Simulation summary

formula & symmetry & system & theory & result \\
\hline
orthorhombic ordered W$_{0.5}$Mo$_{0.5}$ & Cmmm & - & PBE & average DOS within approximately ±0.2 eV of the Fermi level 0.536 states/eV per atom \\
KAuO2 & P-3m1 & on the lattice of AgAuO2 & PBEsol & mean nearest-neighbour distance 2.276 angstrom; average of the 8 shortest interatomic distances from the K site 2.687 angstrom \\